Simulation summary

Cs2Tl2Te2Se (C2/m, #12)
functional: r2SCAN+rVV10
real part of the dielectric constant at a wavelength of 633 nm: 4.2
imaginary part of the dielectric function at 633 nm: 3.8

RbRuCl6 (R-3m)
functional: HSE06
theoretical band gap: 1.6 eV